Simulation summary

r²SCAN run on La3Co4Si2B2Br in I-4m2, no spin finished: formation energy from the elements = -0.66 eV atom⁻¹
GGA-PBEsol run on Na2AlThHO4 in I4/mcm finished: formation energy from the elements = -2.32 eV atom⁻¹
r²SCAN run on Ag8Ta7TeF48 in Amm2 finished: formation energy from the elements = -2.84 eV atom⁻¹
r²SCAN+U run on Sc16W7O46 in C2/m finished: formation energy from the elements = -3.17 eV atom⁻¹
r²SCAN+rVV10 run on AuGa6Br6Cl5 in P1 finished: formation energy from the elements = -0.91 eV atom⁻¹
r²SCAN run on Mg2Cu7Ag3 in R-3m finished: formation energy from the elements = 0.03 eV atom⁻¹
r²SCAN run on Ti8C2N5 in P41212 finished: formation energy from the elements = -1.66 eV atom⁻¹
r²SCAN run on Mg11V10O21 in C2/m finished: formation energy from the elements = -2.60 eV atom⁻¹
r²SCAN run on calcite-type iron(III) borate finished: formation energy from the elements = -2.12 eV atom⁻¹
r²SCAN run on Sm3Sb5O12 in I-43m finished: formation energy from the elements = -2.38 eV atom⁻¹
r²SCAN run on Ti4GaGe in P-6 finished: formation energy from the elements = -0.55 eV atom⁻¹
r²SCAN run on Zr4Be2Ge6TeS in P4mm finished: formation energy from the elements = -0.71 eV atom⁻¹
r²SCAN run on Li3Mn5Pt4Sn4 in P-43m finished: formation energy from the elements = -0.55 eV atom⁻¹
r²SCAN+rVV10 run on ThTeF2 in P4/nmm finished: formation energy from the elements = -3.27 eV atom⁻¹
HSE06+D3 run on BiInF8 in C2/m finished: formation energy from the elements = -2.12 eV atom⁻¹
r²SCAN run on RaSc2Os in P4/nmm finished: formation energy from the elements = -0.30 eV atom⁻¹
r²SCAN run on Nb6Ga5Ge2Si5 in Pmma finished: formation energy from the elements = -0.44 eV atom⁻¹
r²SCAN run on AgGaO2 in P-4m2 finished: formation energy from the elements = -1.31 eV atom⁻¹
r²SCAN+U run on ZnMoO4 (zinc molybdenum oxide) in I-4 finished: formation energy from the elements = -1.85 eV atom⁻¹ [experiment: ZnMoO4 (P-1): formation enthalpy -1139.7 kJ/mol]
r²SCAN run on UMn2Si2 in I4/mmm finished: formation energy from the elements = -0.47 eV atom⁻¹
r²SCANh run on TlAg16Ga7B8O32 in P1 finished: formation energy from the elements = -1.41 eV atom⁻¹
r²SCAN run on LiGa4Al12As16 in I-43m finished: formation energy from the elements = -0.55 eV atom⁻¹
r²SCAN run on Rb12Sc3In11O26 in R3 finished: formation energy from the elements = -1.97 eV atom⁻¹
HSEsol run on Cs6Pb5InBr18 in P-1 finished: formation energy from the elements = -1.38 eV atom⁻¹
HSE run on Zr2GeSeS4 in P3m1 finished: formation energy from the elements = -1.36 eV atom⁻¹
r²SCAN run on Ag2Au3Sc5O10 in C2/m finished: formation energy from the elements = -2.46 eV atom⁻¹
r²SCAN run on Cu2Nb3O10 in P21/c finished: formation energy from the elements = -2.16 eV atom⁻¹
r²SCAN run on Sr12GdBi11Cu12S36 in Pm finished: formation energy from the elements = -1.13 eV atom⁻¹
r²SCAN+D4 run on 1T-platinum ditelluride finished: formation energy from the elements = -0.43 eV atom⁻¹ [experiment: formation enthalpy -14 kcal/mol (298 K)]
r²SCAN run on YScMg14 in P4/mmm finished: formation energy from the elements = -0.02 eV atom⁻¹
r²SCAN run on Co2NbAl in I4/mmm finished: formation energy from the elements = -0.40 eV atom⁻¹
r²SCAN+U run on brannerite-type cobalt(II) metavanadate finished: formation energy from the elements = -2.12 eV atom⁻¹